Calculated properties

formula; space group; system; theory; result
hexagonal Sn2PbTe3 (tin lead telluride); P6322; -; PET-OMat-S (machine-learned potential); Γ-point frequency of the computational cell's topmost phonon branch 116.2 cm^-1
cubic AlSb (aluminum antimonide); F-43m; -; r2SCAN; Γ-point frequency of the computational cell's topmost phonon branch 343.0 cm^-1
tetragonal Ta2WZn intermetallic; P4/mmm; -; PET-OMat-S (machine-learned potential); Γ-point frequency of the computational cell's topmost phonon branch 211.3 cm^-1
triclinic W4Nb intermetallic; P-1; -; PET-OMat-S (machine-learned potential); Γ-point frequency of the computational cell's topmost phonon branch 268.7 cm^-1
monoclinic Ba2BiO5Sb; P21; -; r2SCAN; "Γ-point frequency of the computational cell's topmost phonon branch 650.5 cm^-1; alloy formation enthalpy from the P21/c parent compounds Ba2Bi2O5 and Ba2Sb2O5 -8.198 meV atom⁻¹"
cubic CaGeO3 perovskite; Pm-3m; -; AM05; Γ-point frequency of the computational cell's topmost phonon branch 891.9 cm^-1
cubic Ti4C (titanium carbide); Pm-3m; -; MACE-MPA-0 (machine-learned potential); Γ-point frequency of the computational cell's topmost phonon branch 571.6 cm^-1
tetragonal Rb2CrF5 (rubidium chromium fluoride); P4/mmm; (001) plane strained biaxially by +3%; PET-OMat-S+D3(BJ) (machine-learned potential); "Γ-point frequency of the computational cell's topmost phonon branch 601.0 cm^-1; ΔE vs. the undeformed cell 4.417 meV atom⁻¹; mean in-plane stress (negative in compression) 1.149 GPa"